Simulation summary

| formula | space group | method | formation energy per atom [eV per atom] |
|---|---|---|---|
| In5GaAl2P6As2 | Cm | SevenNet-l3i5 (machine-learned potential) | -0.32 |